{"formula": "intermetallic BaPd2In2", "sg": "C2/m, no. 12", "xc": "DFT (r2SCAN)", "CIELAB lightness L*": 81, "a* coordinate in CIELAB color space": -1, "colour coordinate b*": 16, "CIE 1976 a,b chroma": 16}
{"formula": "intermetallic NbZnGa", "sg": "P4/nmm, no. 129", "xc": "DFT (r2SCAN)", "CIELAB lightness L*": 76, "a* coordinate in CIELAB color space": 2, "colour coordinate b*": 1, "CIE 1976 a,b chroma": 2}
{"formula": "dicobalt arsenide (Co2As)", "sg": "Fm-3m, no. 225", "xc": "DFT (r2SCAN)", "CIELAB lightness L*": 77, "a* coordinate in CIELAB color space": -1, "colour coordinate b*": 6, "CIE 1976 a,b chroma": 6}
{"formula": "intermetallic MgZr", "sg": "P-3m1, no. 164", "xc": "DFT (r2SCAN)", "CIELAB lightness L*": 82, "a* coordinate in CIELAB color space": 6, "colour coordinate b*": 0.00, "CIE 1976 a,b chroma": 6}
{"formula": "Zr4PN3", "sg": "P63/mmc", "xc": "DFT (r2SCAN)", "CIELAB lightness L*": 88, "a* coordinate in CIELAB color space": -5, "colour coordinate b*": 15, "CIE 1976 a,b chroma": 16}
{"formula": "intermetallic VMnAl2", "sg": "F-43m, no. 216", "xc": "DFT (r2SCAN)", "CIELAB lightness L*": 75, "a* coordinate in CIELAB color space": 4, "colour coordinate b*": 6, "CIE 1976 a,b chroma": 7}
{"formula": "intermetallic Ca2AgGa7", "sg": "P-4m2, no. 115", "xc": "DFT (r2SCAN)", "CIELAB lightness L*": 81, "a* coordinate in CIELAB color space": 0.00, "colour coordinate b*": -3, "CIE 1976 a,b chroma": 3}
{"formula": "Sc4SbTe4", "sg": "C2/m", "xc": "r2SCAN+rVV10", "CIELAB lightness L*": 67, "a* coordinate in CIELAB color space": -1, "colour coordinate b*": 0.00, "CIE 1976 a,b chroma": 1}
{"formula": "intermetallic SrPt2Cu3", "sg": "P6/mmm, no. 191", "xc": "DFT (r2SCAN)", "CIELAB lightness L*": 77, "a* coordinate in CIELAB color space": 2, "colour coordinate b*": 4, "CIE 1976 a,b chroma": 5}
{"formula": "MgCu5Ga7", "sg": "Imm2", "xc": "DFT (r2SCAN)", "CIELAB lightness L*": 90, "a* coordinate in CIELAB color space": 0.00, "colour coordinate b*": 1, "CIE 1976 a,b chroma": 1}
{"formula": "AsTeSe4", "sg": "C2/m", "xc": "r2SCAN+rVV10", "CIELAB lightness L*": 76, "a* coordinate in CIELAB color space": -3, "colour coordinate b*": -3, "CIE 1976 a,b chroma": 4}
{"formula": "MoMnPt2", "sg": "P4/mmm", "xc": "DFT (r2SCAN)", "CIELAB lightness L*": 82, "a* coordinate in CIELAB color space": 1, "colour coordinate b*": -2, "CIE 1976 a,b chroma": 2}
{"formula": "Rh2As (rhodium arsenide)", "sg": "Pnma, no. 62", "xc": "DFT (r2SCAN)", "CIELAB lightness L*": 77, "a* coordinate in CIELAB color space": 2, "colour coordinate b*": 1, "CIE 1976 a,b chroma": 2}
{"formula": "SiAs2Te4", "sg": "R-3m, no. 166", "xc": "r2SCAN+rVV10", "CIELAB lightness L*": 90, "a* coordinate in CIELAB color space": -2, "colour coordinate b*": -3, "CIE 1976 a,b chroma": 4}
{"formula": "Zr5TaSb2 (zirconium tantalum antimonide)", "sg": "I4/mcm, no. 140", "xc": "DFT (r2SCAN)", "CIELAB lightness L*": 78, "a* coordinate in CIELAB color space": 0.00, "colour coordinate b*": 5, "CIE 1976 a,b chroma": 5}
{"formula": "La6Au5Ge (lanthanum gold germanide)", "sg": "Immm, no. 71", "xc": "DFT (r2SCAN)", "CIELAB lightness L*": 79, "a* coordinate in CIELAB color space": 2, "colour coordinate b*": 9, "CIE 1976 a,b chroma": 9}
{"formula": "Y2IrPd3Ge4", "sg": "P-4m2", "xc": "DFT (r2SCAN)", "CIELAB lightness L*": 76, "a* coordinate in CIELAB color space": 4, "colour coordinate b*": 6, "CIE 1976 a,b chroma": 7}
{"formula": "Ag5BrCl5", "sg": "C2/m, no. 12", "xc": "DFT (r2SCAN)", "CIELAB lightness L*": 32, "a* coordinate in CIELAB color space": -4, "colour coordinate b*": -9, "CIE 1976 a,b chroma": 10}
{"formula": "InNb2S4 (indium niobium sulfide)", "sg": "Imm2, no. 44", "xc": "DFT (r2SCAN)", "CIELAB lightness L*": 66, "a* coordinate in CIELAB color space": 1, "colour coordinate b*": -6, "CIE 1976 a,b chroma": 6}
{"formula": "intermetallic La3CoBi", "sg": "Pm-3m, no. 221", "xc": "r2SCAN+rVV10", "CIELAB lightness L*": 72, "a* coordinate in CIELAB color space": -1, "colour coordinate b*": -2, "CIE 1976 a,b chroma": 2}
{"formula": "Ca3MgGa", "sg": "Pm-3m", "xc": "DFT (r2SCAN)", "CIELAB lightness L*": 76, "a* coordinate in CIELAB color space": 11, "colour coordinate b*": 3, "CIE 1976 a,b chroma": 11}
{"formula": "AgZr4S8 (silver zirconium sulfide)", "sg": "F-43m, no. 216", "xc": "DFT (r2SCAN)", "CIELAB lightness L*": 64, "a* coordinate in CIELAB color space": -8, "colour coordinate b*": -5, "CIE 1976 a,b chroma": 9}
{"formula": "TaV3C2 (tantalum vanadium carbide)", "sg": "Imma, no. 74", "xc": "DFT (r2SCAN)", "CIELAB lightness L*": 77, "a* coordinate in CIELAB color space": -1, "colour coordinate b*": 1, "CIE 1976 a,b chroma": 2}
{"formula": "BaY2Si6 (barium yttrium silicide)", "sg": "P6/mmm, no. 191", "xc": "DFT (r2SCAN)", "CIELAB lightness L*": 86, "a* coordinate in CIELAB color space": 0.00, "colour coordinate b*": 7, "CIE 1976 a,b chroma": 7}